Calculated properties

| formula | system | method | remark | result |
|---|---|---|---|---|
| decomposition of CoH(PF₃)₄* to Co(PF₃)₄* + H* on the Co/Si termination of CoSi(100) in the presence of preadsorbed cobalt (20.5 atoms/nm²) | surface cell area 1.56 nm² | harmonic transition-state theory on RPBE//rev-vdW-DF2 | may include the slab's own magnetism; it may split as it lands; may be too fast, as any rise to the separated fragments isn't counted; the reactant is unbound in this method, so this means little | lg(k_fwd/s⁻¹) at 200 °C 10.9; lg(k_fwd/s⁻¹) at 300 °C 11.2; lg(k_fwd/s⁻¹) at 400 °C 11.5 |
| the reaction PH3* → PH2* + H* on Al/Cu-terminated η2-CuAl(001) (axes b < c < a) | - | harmonic transition-state theory on optB88-vdW//rev-vdW-DF2 | the same calculation in rev-vdW-DF2 missed its lab check on barriers | lg(k_fwd/s⁻¹) at 200 °C 8.2; lg(k_fwd/s⁻¹) at 300 °C 8.9; lg(k_fwd/s⁻¹) at 400 °C 9.4; log10 of the backward rate constant in site⁻¹ s⁻¹ at 300 °C and unit coverages 1.8; log10 of the reactive sticking coefficient at 300 °C -0.7 |
| reaction Ir(Me-amd)(CO)2* → Ir(Me-amd)(CO)* + CO* on Ir(111) precovered with 7.4 Si per nm² | 1.61 nm² cell, Me-amd: N,N'-dimethylacetamidinate | harmonic transition-state theory on r2SCAN+rVV10//rev-vdW-DF2 | the same calculation in rev-vdW-DF2 missed its lab check on clean surfaces' barriers; the surface itself rearranges; the barrier may be far too high, as the path may not begin at the reactant's lowest pose; may be too fast, as any rise to the separated fragments isn't counted | lg(k_fwd/s⁻¹) at 200 °C -6.8; lg(k_fwd/s⁻¹) at 300 °C -3.2; lg(k_fwd/s⁻¹) at 400 °C -0.7 |
| the reaction (CH3)3CNH2* → CH3C(CH2)(CH3)NH2* + H* on Mo(110) precovered with 2.9 (CH3)3CN per nm² | 1.75 nm² cell | harmonic transition-state theory on optB88-vdW//rev-vdW-DF2 | the same calculation in rev-vdW-DF2 missed its lab check on clean surfaces' barriers; may be too fast, as any rise to the separated fragments isn't counted | lg(k_fwd/s⁻¹) at 200 °C 4.3; lg(k_fwd/s⁻¹) at 300 °C 5.7; lg(k_fwd/s⁻¹) at 400 °C 6.7; log10 of the probability of reaction per impinging gas molecule at 300 °C, provided the layer does not block it -7.8 |
| dissociation of adsorbed (CH₃)₂NNH₂ into adsorbed CH₃N(CH₂)NH₂ and H on the Rh(111) surface precovered with 1.9 MeCp ligands per nm² | surface cell area 1.57 nm² | harmonic transition-state theory on rev-vdW-DF2 | this method missed its lab check on clean surfaces' barriers; may be too fast, as any rise to the separated fragments isn't counted | lg(k_fwd/s⁻¹) at 200 °C 6.6; lg(k_fwd/s⁻¹) at 300 °C 7.7; lg(k_fwd/s⁻¹) at 400 °C 8.4 |
| AlCl₃* → AlCl₂* + Cl* on Ni-precovered Al/Ni-terminated NiAl(110) (22.4 Ni/nm²) | surface cell area 0.94 nm² | harmonic transition-state theory on RPBE//rev-vdW-DF2 | the surface itself rearranges; the program warned about an electronic state; the layer rearranges into a higher form than its reference, and a lower one may exist; may be too fast, as any rise to the separated fragments isn't counted | lg(k_fwd/s⁻¹) at 200 °C 5.3; lg(k_fwd/s⁻¹) at 300 °C 6.6; lg(k_fwd/s⁻¹) at 400 °C 7.5 |
| reaction Ru(acac)2(CO)2* + O* → Ru(acac)(CO)2* + CH3C(O)2CHC(CH3)O* on Ru(10-11) | acac: acetylacetonate | harmonic transition-state theory on optB88-vdW//rev-vdW-DF2 | the same calculation in rev-vdW-DF2 missed its lab check on barriers; the saddle is only one stage's, and another may be higher; the barrier may be far too high, as the path may not begin at the reactant's lowest pose; DFT didn't follow the whole path | lg(k_f/s⁻¹) at 200 °C, site-normalised, unit coverages -7.3; lg(k_f/s⁻¹) at 300 °C, site-normalised, unit coverages -3.8; lg(k_f/s⁻¹) at 400 °C, site-normalised, unit coverages -1.4; log10 of the backward rate constant in site⁻¹ s⁻¹ at 300 °C and unit coverages -5.9 |
| reaction Ru(C6H6)(chd)* → Ru(cyclo[CH2CHCHCHCHCH])(C6H6)* + H* on Al-terminated RuAl(100) precovered with 16.1 H per nm² | 1.61 nm² cell, chd: 1,3-cyclohexadiene | harmonic transition-state theory on rev-vdW-DF2 | this method missed its lab check on clean surfaces' barriers; DFT didn't follow the whole path; may be too fast, as any rise to the separated fragments isn't counted | lg(k_fwd/s⁻¹) at 200 °C -5.9; lg(k_fwd/s⁻¹) at 300 °C -2.6; lg(k_fwd/s⁻¹) at 400 °C -0.3 |
| the reaction CH3CHCH* → CH3CCH* + H* on Si-terminated Mo5Si3(110) | - | harmonic transition-state theory on r2SCAN+rVV10//rev-vdW-DF2 | the same calculation in rev-vdW-DF2 missed its lab check on barriers | lg(k_fwd/s⁻¹) at 200 °C 7.4; lg(k_fwd/s⁻¹) at 300 °C 8.3; lg(k_fwd/s⁻¹) at 400 °C 9.0; log10 of the backward rate constant in site⁻¹ s⁻¹ at 300 °C and unit coverages 3.2 |
| the reaction cyclo[CCCCHCHCH]* → CCHCHCHCC* on Si/Ti-terminated C54-TiSi2(131) (axes a < b < c) | - | harmonic transition-state theory on rev-vdW-DF2 | this method missed its lab check on barriers | lg(k_fwd/s⁻¹) at 200 °C 1.1; lg(k_fwd/s⁻¹) at 300 °C 3.2; lg(k_fwd/s⁻¹) at 400 °C 4.6; log10 k_r (s⁻¹) for the reverse reaction at 300 °C 2.2 |
| reaction Co(tmeda)Cl2* → Co(tmeda)Cl* + Cl* on Si-terminated CoSi2(111) precovered with 6.1 I per nm² | 1.49 nm² cell, tmeda: tetramethylethylenediamine | harmonic transition-state theory on RPBE//rev-vdW-DF2 | an adsorbed state may be short-lived; the layer rearranges into a higher form than its reference, and a lower one may exist; the search may have missed a lower arrangement of the layer; no saddle, and the path may rise further; may be too fast, as any rise to the separated fragments isn't counted; the reactant is unbound in this method, so this means little | lg(k_fwd/s⁻¹) at 200 °C -10.8; lg(k_fwd/s⁻¹) at 300 °C -6.8; lg(k_fwd/s⁻¹) at 400 °C -4.0 |
| loss of one H atom from adsorbed CH₂CHCH₂ to the Pt(111) surface, leaving CH₂CHCH* and H* | - | harmonic transition-state theory on rev-vdW-DF2 | this method missed its lab check on barriers | lg(k_fwd/s⁻¹) at 200 °C 5.3; lg(k_fwd/s⁻¹) at 300 °C 6.6; lg(k_fwd/s⁻¹) at 400 °C 7.6; log10 of the backward rate constant in site⁻¹ s⁻¹ at 300 °C and unit coverages 6.5 |